Y<sub>4</sub>RhIr<sub>3</sub> (space group P4/mmm, no. 123) by r²SCAN -> 400–700 nm absorption cross section per volume of a sphere in water in the small-particle limit 25 μm²/μm³, 700–1350 nm absorption cross section per volume of a sphere in water in the small-particle limit 4.3 μm²/μm³
CrNiIr<sub>2</sub> (space group Pmmm, no. 47) by r²SCAN -> 400–700 nm absorption cross section per volume of a sphere in water in the small-particle limit 9.0 μm²/μm³, 700–1350 nm absorption cross section per volume of a sphere in water in the small-particle limit 2.6 μm²/μm³
Ni<sub>5</sub>Zn<sub>2</sub>Ga (space group I4/mmm, no. 139) by r²SCAN -> 400–700 nm absorption cross section per volume of a sphere in water in the small-particle limit 23 μm²/μm³, 700–1350 nm absorption cross section per volume of a sphere in water in the small-particle limit 3.8 μm²/μm³
Ag<sub>5</sub>Al<sub>2</sub> (space group C2/m, no. 12) by r²SCAN -> 400–700 nm absorption cross section per volume of a sphere in water in the small-particle limit 19 μm²/μm³, 700–1350 nm absorption cross section per volume of a sphere in water in the small-particle limit 3.1 μm²/μm³
Ba<sub>3</sub>Fe<sub>2</sub>GaO<sub>9</sub> (space group P-3m1, no. 164) by r2SCAN+U -> 400–700 nm absorption cross section per volume of a sphere in water in the small-particle limit 19 μm²/μm³, 700–1350 nm absorption cross section per volume of a sphere in water in the small-particle limit 16 μm²/μm³
Hf<sub>3</sub>Mo<sub>2</sub>Zn (space group Cmmm, no. 65) by r²SCAN -> 400–700 nm absorption cross section per volume of a sphere in water in the small-particle limit 13 μm²/μm³, 700–1350 nm absorption cross section per volume of a sphere in water in the small-particle limit 5.3 μm²/μm³
Rh4Pt5Zn (space group P4/mmm) by r²SCAN -> 400–700 nm absorption cross section per volume of a sphere in water in the small-particle limit 9.8 μm²/μm³, 700–1350 nm absorption cross section per volume of a sphere in water in the small-particle limit 2.0 μm²/μm³
VPt (space group P4/mmm, no. 123) by r²SCAN -> 400–700 nm absorption cross section per volume of a sphere in water in the small-particle limit 8.8 μm²/μm³, 700–1350 nm absorption cross section per volume of a sphere in water in the small-particle limit 3.7 μm²/μm³
NbPtGa (space group P-6m2) by r²SCAN -> 400–700 nm absorption cross section per volume of a sphere in water in the small-particle limit 11 μm²/μm³, 700–1350 nm absorption cross section per volume of a sphere in water in the small-particle limit 3.7 μm²/μm³
BaAgAl<sub>2</sub>Sn (space group I4mm, no. 107) by r²SCAN -> 400–700 nm absorption cross section per volume of a sphere in water in the small-particle limit 12 μm²/μm³, 700–1350 nm absorption cross section per volume of a sphere in water in the small-particle limit 6.0 μm²/μm³
La<sub>2</sub>Pd<sub>4</sub>GaAs<sub>3</sub> (space group P-4m2, no. 115) by r²SCAN -> 400–700 nm absorption cross section per volume of a sphere in water in the small-particle limit 20 μm²/μm³, 700–1350 nm absorption cross section per volume of a sphere in water in the small-particle limit 8.2 μm²/μm³
SrSi6 (space group Cmcm) by r²SCAN -> 400–700 nm absorption cross section per volume of a sphere in water in the small-particle limit 7.3 μm²/μm³, 700–1350 nm absorption cross section per volume of a sphere in water in the small-particle limit 4.6 μm²/μm³
La<sub>2</sub>Ni<sub>6</sub>B (space group R-3m, no. 166) by r²SCAN -> 400–700 nm absorption cross section per volume of a sphere in water in the small-particle limit 11 μm²/μm³, 700–1350 nm absorption cross section per volume of a sphere in water in the small-particle limit 3.9 μm²/μm³
MoPt<sub>2</sub> (space group Cmcm, no. 63) by r²SCAN -> 400–700 nm absorption cross section per volume of a sphere in water in the small-particle limit 7.9 μm²/μm³, 700–1350 nm absorption cross section per volume of a sphere in water in the small-particle limit 3.3 μm²/μm³
La<sub>6</sub>RuRh<sub>2</sub>Pt (space group R3, no. 146) by r²SCAN -> 400–700 nm absorption cross section per volume of a sphere in water in the small-particle limit 14 μm²/μm³, 700–1350 nm absorption cross section per volume of a sphere in water in the small-particle limit 5.4 μm²/μm³
Cu<sub>5</sub>Au<sub>6</sub>In (space group P2/m, no. 10) by r²SCAN -> 400–700 nm absorption cross section per volume of a sphere in water in the small-particle limit 28 μm²/μm³, 700–1350 nm absorption cross section per volume of a sphere in water in the small-particle limit 1.1 μm²/μm³
ScMgNi<sub>2</sub> (space group P4/mmm, no. 123) by r²SCAN -> 400–700 nm absorption cross section per volume of a sphere in water in the small-particle limit 21 μm²/μm³, 700–1350 nm absorption cross section per volume of a sphere in water in the small-particle limit 6.5 μm²/μm³
Sc<sub>5</sub>Rh<sub>4</sub>Ir (space group P4/mmm, no. 123) by r²SCAN -> 400–700 nm absorption cross section per volume of a sphere in water in the small-particle limit 23 μm²/μm³, 700–1350 nm absorption cross section per volume of a sphere in water in the small-particle limit 4.9 μm²/μm³
LaY2P (space group R-3m) by r2SCAN+rVV10 -> 400–700 nm absorption cross section per volume of a sphere in water in the small-particle limit 26 μm²/μm³, 700–1350 nm absorption cross section per volume of a sphere in water in the small-particle limit 7.9 μm²/μm³
PdVSe<sub>5</sub> (space group Cmcm, no. 63) by r2SCAN+rVV10 -> 400–700 nm absorption cross section per volume of a sphere in water in the small-particle limit 15 μm²/μm³, 700–1350 nm absorption cross section per volume of a sphere in water in the small-particle limit 5.3 μm²/μm³
CoNi<sub>2</sub> (space group I4/mmm, no. 139) by r²SCAN -> 400–700 nm absorption cross section per volume of a sphere in water in the small-particle limit 13 μm²/μm³, 700–1350 nm absorption cross section per volume of a sphere in water in the small-particle limit 3.7 μm²/μm³
Hf<sub>3</sub>Si (space group I4/mmm, no. 139) by r²SCAN -> 400–700 nm absorption cross section per volume of a sphere in water in the small-particle limit 13 μm²/μm³, 700–1350 nm absorption cross section per volume of a sphere in water in the small-particle limit 4.8 μm²/μm³
Sr<sub>2</sub>Ga<sub>3</sub>Si (space group P-6m2, no. 187) by r²SCAN -> 400–700 nm absorption cross section per volume of a sphere in water in the small-particle limit 11 μm²/μm³, 700–1350 nm absorption cross section per volume of a sphere in water in the small-particle limit 9.2 μm²/μm³
Ba<sub>2</sub>Ir<sub>3</sub>AgSn<sub>4</sub> (space group P-4m2, no. 115) by r²SCAN -> 400–700 nm absorption cross section per volume of a sphere in water in the small-particle limit 27 μm²/μm³, 700–1350 nm absorption cross section per volume of a sphere in water in the small-particle limit 6.5 μm²/μm³